| crystal | symmetry | theory | D(E) averaged from about 0.2 eV below to about 0.2 eV above E_F [states/eV per atom] |
|---|---|---|---|
| Mg2Au2Ga | Immm | r²SCAN | 0.260 |
| TiSTe | P3m1 | BEEF-vdW | 0.501 |